Crystal  System  Method  Remark  (+1/0) charge transition level above the VBM of orthorhombic Hf$_{0.5}$Zr$_{0.5}$O$_{2}$ [eV]  (0/-1) charge transition level above the VBM of orthorhombic Hf$_{0.5}$Zr$_{0.5}$O$_{2}$ [eV]  (-1/-2) charge transition level above the VBM of orthorhombic Hf$_{0.5}$Zr$_{0.5}$O$_{2}$ [eV]
O-vacancy defect near the Hf$_{0.5}$Zr$_{0.5}$O$_{2}$(100) (orthorhombic)/SiO$_{2}$ (amorphous) interface  site 3.0 Å inside orthorhombic Hf$_{0.5}$Zr$_{0.5}$O$_{2}$, counted from interface 1, coordinated to 2 Hf and 2 Zr  HISS  one site in one model; the same calculation in HSE06 missed its lab check  4.85  5.81  6.08